DFT results

Bi₂Pd₄Ca₃ [C2/m] by r2SCAN meta-GGA -> color coordinate L* 76, CIE a* 1, yellowness (b*) 10, chroma in the CIE L*a*b* colour space 10